First-principles data

CsUO3Br (P21/m) by r²SCAN => theoretical band-gap energy 2.11 eV
(100) tetragonal Co2WSi2 surface (I4/mmm, tetragonal), 3.5 Å thick layer by r2SCAN+rVV10 => theoretical band-gap energy 0.00 eV
orthorhombic Sc3GaO (Pmmm, orthorhombic) by HSE03 => theoretical band-gap energy 0.00 eV
YSc2Pd4Zn (R-3m), (11-20) surface, 4.6 Å film by HSE06 => theoretical band-gap energy 0.00 eV
(100) tetragonal Cr8N surface (P4_2/mnm, tetragonal), 8.2 Å thick layer by HSE06 => theoretical band-gap energy 0.00 eV
Cd5Se2Te3 (Imm2) by HSE06 => theoretical band-gap energy 1.30 eV [measured: CdSe0.4Te0.6 (alloy): band gap = 1.32 eV (minimum of gap versus composition)]
(110) tetragonal Rh8Pt surface (I4/mmm, tetragonal), 11.4 Å thick layer by r2SCAN+SOC => theoretical band-gap energy 0.00 eV
PbSnSe3 (C2) by PBEsol => theoretical band-gap energy 0.00 eV
(110) monoclinic TlCu3S2 surface (C2/m, monoclinic), 10.9 Å thick layer by HSE06 => theoretical band-gap energy 1.47 eV
(001) monoclinic Hf2Ta2C3 surface (C2/m, monoclinic), 5.3 Å thick layer by HSE06 => theoretical band-gap energy 0.00 eV
Hf3ZrFe4Cu2 (P1) by HSE06 => theoretical band-gap energy 0.00 eV
rhombohedral CdBr2 (cadmium bromide) (R-3m, rhombohedral), ultrathin sheet, thickness of 4 layers by MVS => theoretical band-gap energy 4.37 eV
TiPt3, (100) film, about 8 Å thick, with Ni for the outermost Pt by r²SCAN => theoretical band-gap energy 0.00 eV
(001) monoclinic RuAsSe surface (P2_1/c, monoclinic), 14.1 Å thick layer by HISS => theoretical band-gap energy 0.00 eV
Mn2As2O7 (C2/m), (110) surface, 15.7 Å film by HLE17 (remark: not the ground state) => theoretical band-gap energy 2.54 eV
(11-20) rhombohedral Ti2CSb surface (R-3m, rhombohedral), 6.4 Å thick layer by HSE06 => theoretical band-gap energy 0.00 eV
monoclinic La2Cd3Ga2 (C2/m, monoclinic) by HSE12 => theoretical band-gap energy 0.00 eV
(010) monoclinic CdHg2Se3 surface (Cc, monoclinic), 19.5 Å thick layer by HISS => theoretical band-gap energy 1.19 eV
Mn3Ir2Se8 (C2/m) by r2SCAN+rVV10 (remark: not the ground state) => theoretical band-gap energy 0.00 eV
rhombohedral In7GaSe8 (R3m, rhombohedral), ultrathin sheet, 1-layer by rMS-RPBEl => theoretical band-gap energy 1.80 eV
BaIr (R-3m), (11-20) surface, 6.5 Å film by HSE06 => theoretical band-gap energy 0.00 eV
RuCoCu, (10-10)-cut slab, ~9 Å thick, outermost Cu replaced by Ni by HISS => theoretical band-gap energy 0.00 eV
Rb2NiS2 (Immm), (010) surface, 10.7 Å film by HISS => theoretical band-gap energy 1.73 eV
LaO, (110) film, about 10 Å thick, with Lu for the outermost La by HSE06 => theoretical band-gap energy 0.00 eV
monoclinic ZrNb2Te6 (C2/m, monoclinic), ultrathin sheet, 1-layer by HSEsol => theoretical band-gap energy 0.00 eV
LaAg2Zn2, (100)-cut slab, ~8 Å thick, indexed on the ordered crystal's axes by LDA => theoretical band-gap energy 0.00 eV
tetragonal Ba2Sr2Bi2S (I4/mmm, tetragonal) by PBEsol => theoretical band-gap energy 0.49 eV
monoclinic Ti3Nb2C4 (C2/m, monoclinic) by HISS => theoretical band-gap energy 0.00 eV
monoclinic RbInTe (P2_1/m, monoclinic) by HSE06 => theoretical band-gap energy 0.20 eV
(11-20) trigonal In2Ga2PSb3 surface (P3m1, trigonal), 8.7 Å thick layer by HISS+SOC => theoretical band-gap energy 1.55 eV
CaZr4Zn5 (P4/mmm) by HSEsol => theoretical band-gap energy 0.00 eV
monoclinic ZnPSeS2 (C2/m, monoclinic) by r2SCAN+D4 => theoretical band-gap energy 2.19 eV